DFT results

HSE06 on r2SCAN geometries gives an In atom (bonded to 6 O; to 7 O without the defect; 2.36 Å from the defect) at an O vacancy (charge 0; the missing O was bonded to 1 In and 2 Ga; nearest metals Ga at 1.7 Å, Ga at 2.0 Å, In at 2.4 Å, In at 2.9 Å and Ga at 3.7 Å) in a-In-Ga-O (cation ratio In:Ga = 2:1) (remark: such values missed their lab check, which had only other elements; a learned potential made the glass; it may ionize in a larger cell) a quadrupole coupling C_Q of ¹¹⁵In of -185 MHz. HSE06 on r2SCAN geometries gives an In atom (bonded to 5 O at 2.03 to 2.32 Å) in a-In-Ga-O (cation ratio In:Ga = 1:2) (quenched structure 7, no defects) (remark: such values missed their lab check, which had only other elements; a learned potential made the glass) a quadrupole coupling C_Q of ¹¹⁵In of -274 MHz. HSE06 on r2SCAN geometries gives an In atom (bonded to 5 O; 3.42 Å from the defect) at an O vacancy holding one H (charge +1; as H on metal; the missing O was bonded to 1 Ga and 3 Zn; nearest metals Zn at 2.0 Å, Zn at 2.2 Å, Ga at 2.3 Å, Zn at 2.7 Å and Zn at 3.3 Å) in amorphous multicomponent oxide with In, Ga and Zn cations in a mole ratio of 2:1:2 (remark: such values missed their lab check, which had only other elements; a learned potential made the glass) a quadrupole coupling C_Q of ¹¹⁵In of 169 MHz. HSE06 on r2SCAN geometries gives an In atom (bonded to 6 O; 2.91 Å from the defect) at interstitial H (charge -1; as H on metal; nearest metals Ga at 1.5 Å, Ga at 2.6 Å, Ga at 2.6 Å, In at 2.9 Å and Zn at 3.2 Å) in amorphous In-Ga-Zn oxide (In:Ga:Zn = 1:4:1) (remark: such values missed their lab check, which had only other elements; a learned potential made the glass; usually not the lowest form at this charge; includes a lasting rearrangement of the glass) a quadrupole coupling C_Q of ¹¹⁵In of -139 MHz. LAK on r2SCAN geometries predicts that an In atom (bonded to 5 O and 1 H; to 6 O without the defect; 2.07 Å from the defect) at an O vacancy holding one H (charge -1; as H on metal; the missing O was bonded to 2 In and 2 Zn; nearest metals Zn at 1.9 Å, In at 1.9 Å, Zn at 2.1 Å, In at 2.4 Å and Zn at 2.7 Å) in amorphous In-Zn oxide (In:Zn = 1:3) (remark: such values missed their lab check, which had only other elements; a learned potential made the glass; it may ionize in a larger cell; metals trap two of the electrons, and in HSE06 such forms are almost never as stable as charge +1) has a quadrupole coupling C_Q of ¹¹⁵In of 150 MHz. HSE06 on r2SCAN geometries gives an In atom (bonded to 6 O at 2.07 to 2.29 Å) (the higher in coupling of 2 such) in amorphous In-Ga-Zn oxide (In:Ga:Zn = 3:2:1) (defect-free, quenched sample 5) (remark: such values missed their lab check, which had only other elements; a learned potential made the glass) a quadrupole coupling C_Q of ¹¹⁵In of -234 MHz. DFT-r2SCAN gives an In atom (bonded to 6 O; 3.55 Å from the defect) at an O vacancy with one H 3.9 Å away (charge -1; as H on metal; the missing O was bonded to 1 In and 2 Ga; the metals nearest to the vacant site are In at 1.4 Å, Ga at 1.7 Å, Zn at 2.2 Å, Ga at 2.8 Å and Zn at 3.6 Å) in amorphous multicomponent oxide with In, Ga and Zn cations in a mole ratio of 1:2:1 (remark: such values missed their lab check, which had only other elements; a learned potential made the glass; metals trap two of the electrons, and in HSE06 such forms are almost never as stable as charge +1) a quadrupole coupling C_Q of ¹¹⁵In of 240 MHz and a field-gradient asymmetry η of 0.76. DFT-r2SCAN gives an In atom (neighbours O at 2.05, 2.07, 2.09, 2.18 and 2.42 Å; nearest metal In at 3.17 Å; 3.77 Å from the defect) at interstitial H (charge +1; as a hydroxyl; nearest metals In at 2.8 Å, Zn at 2.8 Å, In at 2.9 Å, Ga at 3.4 Å and In at 3.7 Å) in amorphous In-Ga-Zn oxide (In:Ga:Zn = 10:1:1) (remark: such values missed their lab check, which had only other elements; a learned potential made the glass; includes a lasting rearrangement of the glass) a quadrupole coupling C_Q of ¹¹⁵In of -154 MHz and a field-gradient asymmetry η of 0.88. LAK on r2SCAN geometries gives an In atom (bonded to 6 O; 3.49 Å from the defect) at an O vacancy (charge 0; the missing O was bonded to 3 In and 1 Zn; nearest metals In at 2.0 Å, In at 2.2 Å, In at 2.5 Å, Zn at 3.3 Å and In at 3.5 Å) in amorphous In-Zn oxide (In:Zn = 5:1) (remark: such values missed their lab check, which had only other elements; a learned potential made the glass; it may ionize in a larger cell) a quadrupole coupling C_Q of ¹¹⁵In of 284 MHz. DFT-r2SCAN predicts that an In atom (bonded to 5 O; 2.45 Å from the defect) at an O vacancy (charge +2; the missing O was bonded to 3 In and 1 Zn; nearest metals In at 2.2 Å, Zn at 2.2 Å, In at 2.5 Å, In at 2.5 Å and Zn at 3.2 Å) in amorphous In-Zn oxide (In:Zn = 1:2) (remark: such values missed their lab check, which had only other elements; a learned potential made the glass; includes a lasting rearrangement of the glass; the sign means little, as η is near 1) has a quadrupole coupling C_Q of ¹¹⁵In of 258 MHz and a field-gradient asymmetry η of 0.91. LAK on r2SCAN geometries gives an In atom (bonded to 6 O; 3.44 Å from the defect) at an O vacancy with one H 2.3 Å away (charge -1; as H on metal; the missing O was bonded to 2 In and 1 Ga; the metals nearest to the vacant site are Ga at 1.4 Å, In at 1.8 Å, In at 2.2 Å, Ga at 3.3 Å and Zn at 3.5 Å) in amorphous phase of InGaZnO4 (3 K/ps quench) (remark: such values missed their lab check, which had only other elements; a learned potential made the glass; metals trap two of the electrons, and in HSE06 such forms are almost never as stable as charge +1) a quadrupole coupling C_Q of ¹¹⁵In of 134 MHz. DFT-r2SCAN predicts that an In atom (bonded to 5 O; 3.99 Å from the defect) at an O vacancy (charge 0; the missing O was bonded to 1 In, 1 Ga and 2 Zn; nearest metals In at 1.6 Å, Ga at 1.9 Å, Zn at 2.1 Å, Zn at 2.1 Å and Zn at 3.5 Å) in amorphous In-Ga-Zn oxide (In:Ga:Zn = 1:3:6) (remark: such values missed their lab check, which had only other elements; a learned potential made the glass) has a quadrupole coupling C_Q of ¹¹⁵In of 162 MHz and a field-gradient asymmetry η of 0.78. DFT-r2SCAN gives an In atom (bonded to 5 O at 2.05 to 2.19 Å) in In2O3 in the amorphous state (quenched structure 5, no defects) (remark: such values missed their lab check, which had only other elements; a learned potential made the glass) a quadrupole coupling C_Q of ¹¹⁵In of 178 MHz and a field-gradient asymmetry η of 0.51. DFT-r2SCAN gives an In atom (bonded to 6 O at 2.10 to 2.36 Å) in a-In-Ga-O (cation ratio In:Ga = 1:5) (quenched structure 5, no defects) (remark: such values missed their lab check, which had only other elements; a learned potential made the glass) a quadrupole coupling C_Q of ¹¹⁵In of 185 MHz and a field-gradient asymmetry η of 0.46. LAK on r2SCAN geometries predicts that an In atom (bonded to 4 O; to 5 O without the defect; 2.75 Å from the defect) at an O vacancy holding one H (charge +1; as H on metal; the missing O was bonded to 2 In and 2 Ga; nearest metals Ga at 1.9 Å, In at 2.3 Å, Ga at 2.5 Å, In at 2.8 Å and Ga at 3.6 Å) in amorphous multicomponent oxide with In, Ga and Zn cations in a mole ratio of 2:3:1 (remark: such values missed their lab check, which had only other elements; a learned potential made the glass) has a quadrupole coupling C_Q of ¹¹⁵In of 204 MHz. LAK on r2SCAN geometries gives an In atom (bonded to 5 O; 3.21 Å from the defect) at interstitial H (charge -1; as H on metal; nearest metals Zn at 1.6 Å, Zn at 1.6 Å, Zn at 2.6 Å, Zn at 2.7 Å and Zn at 2.9 Å) in a-In-Zn-O (cation ratio In:Zn = 1:5) (remark: such values missed their lab check, which had only other elements; a learned potential made the glass; the structure isn't a minimum in HSE06; usually not the lowest form at this charge; includes a lasting rearrangement of the glass) a quadrupole coupling C_Q of ¹¹⁵In of -206 MHz.